Tl2GeTe5 (P4/mbm): calculated and measured properties

Density
- calculated, r²SCAN+rVV10: 7.19 g/cm³
- expt.: 7.34 g/cm³ (tetragonal, X-ray density)

Band gap
- calculated, r²SCAN+rVV10: 0.00 eV
- calculated, HSE06: 0.19 eV
- expt.: 0.17 eV (Seebeck curve shape)